r²SCAN run on BaSrMgNbO6 (F-43m, No. 216) finished: unscreened plasma energy of free electrons = 1.82 eV, lowest plasmon = 1.22 eV, width of clear window above plasmon = 3.27 eV, sunlight absorbed by an opaque piece = 81 %, daylight through a 10 nm film = 98 %, mean interband ε2 from 800 to 2500 nm = 2.2